With r2SCAN+rVV10, we obtain for Fr2BiCuBr6 (Fm-3m) an electron effective mass of 0.30 electron masses.
With r2SCAN meta-GGA, we obtain for LiDyO2 (P21/c) an elastic constant (C44) of 57.7 GPa, an elastic constant (C55) of 63.0 GPa, an elastic constant (C66) of 49.4 GPa, an elastic constant (C15) of 35.9 GPa, an elastic constant (C25) of 4.1 GPa and an elastic constant (C35) of 25.1 GPa.
With HSE06 hybrid DFT, we obtain for Ac2MgMnO6 (Fm-3m) a calculated least direct gap of 4.01 eV and a calculated band gap with spin-orbit coupling of 3.78 eV.
Calculations on Re2Co21B6 (Fm-3m) with r2SCAN meta-GGA yield a site moments (Re) of 0.03 μB and a site moments (B) of -0.07 μB.